Calculated properties

Within r2SCAN with a full core hole, an O atom (neighbours Ga at 1.83 Å (which has 4 O), Ga at 1.89 Å (4 O), In at 2.20 Å (5 O)) in amorphous In-Ga-Zn oxide (In:Ga:Zn = 1:4:1) (defect-free, quenched sample 3, 1 eV broadening, energy scale calibrated to ZnO's measured peak) (remark: not checked against measurements; a learned potential made the glass) is found to have a peak cross-section of the O K-edge absorption (1st of 4 peaks) of 1.32 Mb, a peak cross-section of the O K-edge absorption (2nd of 4 peaks) of 1.05 Mb, a peak cross-section of the O K-edge absorption (3rd of 4 peaks) of 0.75 Mb and a peak cross-section of the O K-edge absorption (4th of 4 peaks) of 0.41 Mb.
Within LAK with a full core hole on r2SCAN geometries, the mean spectrum of 8 random O atoms in amorphous Ga-Zn mixed oxide with a molar Ga-to-Zn ratio of 2:1 (defect-free, quenched sample 6, 1 eV broadening, energy scale calibrated to ZnO's measured peak) (remark: not checked against measurements; a learned potential made the glass) is found to have a peak cross-section of the O K-edge absorption (the only peak) of 1.06 Mb.
An O atom (neighbours Ga at 1.87 Å (which has 5 O), Ga at 2.06 Å (5 O), In at 2.24 Å (5 O), In at 2.51 Å (6 O)) in amorphous In-Ga mixed oxide with a molar In-to-Ga ratio of 1:2 (defect-free, quenched sample 5, 1 eV broadening, energy scale calibrated to ZnO's measured peak) was studied in r2SCAN with half a core hole (remark: not checked against measurements; a learned potential made the glass), where its peak cross-section of the O K-edge absorption (the only peak) equals 1.36 Mb.
Within LAK with a full core hole on r2SCAN geometries, an O atom (of a hydroxyl; neighbours Ga at 1.89 Å (which has 4 O), Ga at 2.00 Å (5 O); H at 0.967 Å; 0.97 Å from the defect) at interstitial H (charge +1; as a hydroxyl; nearest metals Ga at 2.5 Å, Ga at 2.5 Å, Ga at 2.7 Å, Ga at 2.8 Å and Ga at 3.1 Å) in amorphous In-Ga mixed oxide with a molar In-to-Ga ratio of 1:5 (1 eV broadening, energy scale calibrated to ZnO's measured peak) (remark: not checked against measurements; a learned potential made the glass) is found to have a peak cross-section of the O K-edge absorption (1st of 4 peaks) of 1.54 Mb, a peak cross-section of the O K-edge absorption (2nd of 4 peaks) of 0.70 Mb, a peak cross-section of the O K-edge absorption (3rd of 4 peaks) of 0.56 Mb and a peak cross-section of the O K-edge absorption (4th of 4 peaks) of 0.52 Mb.
Within r2SCAN with a full core hole, an O atom (neighbours Ga at 1.86 Å (which has 4 O), Ga at 1.94 Å (5 O), Zn at 2.10 Å (4 O)) in amorphous Ga-Zn oxide (Ga:Zn = 1:2) (defect-free, quenched sample 6, 1 eV broadening, energy scale calibrated to ZnO's measured peak) (remark: not checked against measurements; a learned potential made the glass) is found to have a peak cross-section of the O K-edge absorption (1st of 2 peaks) of 1.19 Mb and a peak cross-section of the O K-edge absorption (2nd of 2 peaks) of 0.86 Mb.
Within r2SCAN with half a core hole, an O atom (neighbours Ga at 1.82 Å (which has 4 O), Ga at 1.89 Å (5 O), In at 2.25 Å (6 O)) in amorphous In-Ga-Zn-O (In:Ga:Zn = 3:1:1) (defect-free, quenched sample 7, 1 eV broadening, energy scale calibrated to ZnO's measured peak) (remark: not checked against measurements; a learned potential made the glass) is found to have a peak cross-section of the O K-edge absorption (1st of 3 peaks) of 1.06 Mb, a peak cross-section of the O K-edge absorption (2nd of 3 peaks) of 0.89 Mb and a peak cross-section of the O K-edge absorption (3rd of 3 peaks) of 0.98 Mb.
An O atom (neighbours Ga at 1.82 Å (which has 4 O), Ga at 1.84 Å (4 O), Zn at 1.97 Å (3 O); 2.66 Å from the defect) at an O vacancy (charge 0; the missing O was bonded to 2 Ga and 2 Zn; nearest metals Ga at 1.2 Å, Zn at 1.8 Å, Zn at 1.9 Å, Ga at 2.6 Å and Ga at 2.9 Å) in amorphous InGaZnO4 of low density (5.53 g/cm³) (1 eV broadening, energy scale calibrated to ZnO's measured peak) was studied in r2SCAN with a full core hole (remark: not checked against measurements; a learned potential made the glass), where its peak cross-section of the O K-edge absorption (1st of 2 peaks) equals 0.91 Mb and its peak cross-section of the O K-edge absorption (2nd of 2 peaks) equals 1.32 Mb.
Within r2SCAN with half a core hole, an O atom (neighbours Ga at 1.86 Å (which has 4 O), In at 2.10 Å (5 O), In at 2.14 Å (6 O)) in amorphous In-Ga mixed oxide with a molar In-to-Ga ratio of 2:1 (defect-free, quenched sample 8, 1 eV broadening, energy scale calibrated to ZnO's measured peak) (remark: not checked against measurements; a learned potential made the glass) is found to have a peak cross-section of the O K-edge absorption (1st of 3 peaks) of 1.05 Mb, a peak cross-section of the O K-edge absorption (2nd of 3 peaks) of 0.96 Mb and a peak cross-section of the O K-edge absorption (3rd of 3 peaks) of 0.38 Mb.
Within r2SCAN with half a core hole, an O atom (neighbours Zn at 1.98 Å (which has 5 O), Zn at 2.02 Å (4 O), In at 2.11 Å (6 O), In at 2.40 Å (6 O)) in amorphous In-Zn oxide (In:Zn = 5:1) (defect-free, quenched sample 7, 1 eV broadening, energy scale calibrated to ZnO's measured peak) (remark: not checked against measurements; a learned potential made the glass) is found to have a peak cross-section of the O K-edge absorption (1st of 4 peaks) of 1.04 Mb, a peak cross-section of the O K-edge absorption (2nd of 4 peaks) of 0.98 Mb, a peak cross-section of the O K-edge absorption (3rd of 4 peaks) of 0.93 Mb and a peak cross-section of the O K-edge absorption (4th of 4 peaks) of 0.48 Mb.
Within r2SCAN with a full core hole, an O atom (of a hydroxyl; neighbours Ga at 2.00 Å (which has 5 O), In at 2.13 Å (5 O), In at 2.47 Å (5 O); H at 1.000 Å; 1.0 Å from the defect) at interstitial H (charge +1; as a hydroxyl; nearest metals Zn at 2.5 Å, Ga at 2.5 Å, Zn at 2.5 Å, In at 2.7 Å and In at 2.7 Å) in amorphous In-Ga-Zn oxide (In:Ga:Zn = 2:1:2) (1 eV broadening, energy scale calibrated to ZnO's measured peak) (remark: not checked against measurements; a learned potential made the glass; includes a lasting rearrangement of the glass) is found to have a peak cross-section of the O K-edge absorption (1st of 2 peaks) of 0.73 Mb and a peak cross-section of the O K-edge absorption (2nd of 2 peaks) of 1.31 Mb.
An O atom (neighbours In at 2.04 Å (which has 4 O), In at 2.10 Å (5 O), In at 2.34 Å (5 O), In at 2.47 Å (6 O); 2.39 Å from the defect) at an O vacancy (charge +2; the missing O was bonded to 3 In and 1 Zn; nearest metals In at 2.3 Å, In at 2.3 Å, In at 2.6 Å, Zn at 2.7 Å and In at 3.3 Å) in amorphous In-Zn mixed oxide with a molar In-to-Zn ratio of 2:1 (1 eV broadening, energy scale calibrated to ZnO's measured peak) was studied in r2SCAN with half a core hole (remark: not checked against measurements; a learned potential made the glass; includes a lasting rearrangement of the glass), where its peak cross-section of the O K-edge absorption (1st of 2 peaks) equals 1.38 Mb and its peak cross-section of the O K-edge absorption (2nd of 2 peaks) equals 0.83 Mb.
Within r2SCAN with half a core hole, an O atom (neighbours Zn at 1.94 Å (which has 4 O), Zn at 2.02 Å (4 O), In at 2.11 Å (5 O), In at 2.31 Å (5 O); 2.4 Å from the defect) at an O vacancy (charge +2; the missing O was bonded to 2 In and 2 Zn; nearest metals Zn at 2.3 Å, Zn at 2.4 Å, In at 2.4 Å, In at 2.7 Å and Zn at 2.9 Å) in amorphous In-Zn oxide (In:Zn = 1:5) (1 eV broadening, energy scale calibrated to ZnO's measured peak) (remark: not checked against measurements; a learned potential made the glass) is found to have a peak cross-section of the O K-edge absorption (1st of 4 peaks) of 1.18 Mb, a peak cross-section of the O K-edge absorption (2nd of 4 peaks) of 1.06 Mb, a peak cross-section of the O K-edge absorption (3rd of 4 peaks) of 0.69 Mb and a peak cross-section of the O K-edge absorption (4th of 4 peaks) of 0.55 Mb.